rev-vdW-DF2 predicts that CH₃N(CH₂)CHCHN(CH₂)CH₃ on Ni-terminated δ-Ni₂Si(100), indexed with b < a < c has a d(C_ads–Ni_surf), shortest of 2.01 Å, a max. C-N bond length (adsorbate) of 1.45 Å and a d(C–C) in the adsorbate of 1.42 Å. r²SCAN+rVV10 predicts that CF₂ adsorbed on the clean Ni(111) surface (associative (non-dissociative) adsorption at 1.20 nm⁻²) has a length of the shortest adsorbate-to-surface C-Ni bond of 1.89 Å and a largest change in C-F bond length on adsorption of 0.057 Å. rev-vdW-DF2 gives CO₂ on the bare NiAl(110) surface (associative (non-dissociative) adsorption at 1.08 nm⁻²) (remark: at best metastable, as a reacted form is lower in r2SCAN+rVV10) a length of the shortest adsorbate-to-surface C-Ni bond of 1.91 Å.